Computed values

We ran r2SCAN on r2SCAN+rVV10 geometries on intact adsorbed AlMe2Cl on adsorbate-free Mo(110) (coverage 0.89 × 10¹⁴ cm⁻²) (remark: at best metastable, as a reacted form is lower) and found that its electron work function (EWF) with adsorbate is 4.16 eV. We ran r2SCAN on r2SCAN+rVV10 geometries on the adsorbed product of the step Ru(dmbd)(CO)3 → Ru(dmbd)(CO)2* + CO* (dmbd = 2,3-dimethylbutadiene) on adsorbate-free Ru(0001) (coverage 0.99 × 10¹⁴ cm⁻²) (remark: the product may have lower forms) and found that its electron work function (EWF) with adsorbate is 4.44 eV. When intact adsorbed CO on bare (001) surface of C54-TiSi2 (coverage 0.64 × 10¹⁴ cm⁻²) is calculated with r2SCAN on r2SCAN+rVV10 geometries (remark: the thin slab distorts; the surface is metastable, as it has a lower form), the electron work function (EWF) with adsorbate is 4.05 eV. We ran r2SCAN on r2SCAN+rVV10 geometries on reacted thiophene (split into C4H4 (on W) and S (on W)) on adsorbate-free W(110) (coverage 0.88 × 10¹⁴ cm⁻²) (remark: other products may be lower) and found that its electron work function (EWF) with adsorbate is 4.46 eV. We ran r2SCAN on r2SCAN+rVV10 geometries on intact adsorbed HNEt2 on clean (110)-oriented RuAl surface (coverage 1.00 × 10¹⁴ cm⁻²) and found that its electron work function (EWF) with adsorbate is 3.40 eV. We ran r2SCAN on r2SCAN+rVV10 geometries on reacted SiMe2Cl2 (split into C2H6ClSi (on Rh) and Cl (on Rh)) on adsorbate-free Rh(111) (coverage 1.01 × 10¹⁴ cm⁻²) (remark: other products may be lower) and found that its electron work function (EWF) with adsorbate is 4.65 eV. We ran r2SCAN on r2SCAN+rVV10 geometries on the adsorbed product of the step H2 → H* + H* (H2 dissociates at a bond to H) on adsorbate-free Cu(111) (coverage 1.14 × 10¹⁴ cm⁻²) (remark: the product may have lower forms) and found that its electron work function (EWF) with adsorbate is 4.86 eV. We ran r2SCAN on r2SCAN+rVV10 geometries on adsorbed atomic H on clean (100)-oriented TiN surface (coverage 0.86 × 10¹⁴ cm⁻²) and found that its electron work function (EWF) with adsorbate is 3.21 eV. We ran r2SCAN on r2SCAN+rVV10 geometries on reacted Br2 (split into 2 × Br (on Co and Si)) on CoSi2(111) without adsorbates, its outer trilayer consisting of one Co plane between two Si planes (coverage 0.91 × 10¹⁴ cm⁻²) (remark: other products may be lower) and found that its electron work function (EWF) with adsorbate is 5.05 eV. We ran r2SCAN on r2SCAN+rVV10 geometries on intact adsorbed Co(CO)3(NO) on clean (010)-oriented NiSi surface (Pnma convention, b shorter than a and c) (coverage 0.89 × 10¹⁴ cm⁻²) (remark: the thin slab distorts; the surface is metastable, as it has a lower form; partly dissociated, with a bond stretched by over 18%; a bond of the surface opens) and found that its electron work function (EWF) with adsorbate is 5.16 eV. When intact adsorbed CO on Ir(111), with a quarter layer of O in fcc hollows (2×2) (coverage 0.98 per nm²) is calculated with r2SCAN on r2SCAN+rVV10 geometries, the electron work function (EWF) with adsorbate is 5.85 eV.